[r²SCAN with spin–orbit coupling] MnFe2Ga3 in Cmmm: magnetic anisotropy constant = 0.024 MJ/m³, magnetic anisotropy energy = 0.0039 meV per magnetic atom
[r²SCAN with spin–orbit coupling] InHfRuO6 in P42nm: magnetic anisotropy constant = -1.50 MJ/m³, magnetic anisotropy energy = -1.0 meV per magnetic atom
[r²SCAN with spin–orbit coupling] FeRh₂Sc in #123: magnetic anisotropy constant = -0.62 MJ/m³, magnetic anisotropy energy = -0.23 meV per magnetic atom
[r²SCAN with spin–orbit coupling] MnPd7Te2 in I4/mmm: magnetic anisotropy constant = -0.13 MJ/m³, magnetic anisotropy energy = -0.15 meV per magnetic atom